DFT results

GaBP2 (P-4m2); r2SCAN+D4; volume per atom 15.5 Å³ per atom